Computed values

compound	space group	system	functional	energy of adsorption E_ad of H bound to an anion [eV]
Al4Nb3O14(010) slab	P-1	on: anion	r2SCAN meta-GGA	-3.16
AlO32Ti15(010) slab	Cm	on: anion	r2SCAN+U	-2.93
O48Ti21W2(10-2) slab	P2/m	on: anion	r2SCAN+U	-0.72
CuMg20MnO24	P2/m	(001) surface, on: anion	r2SCAN+U	-1.73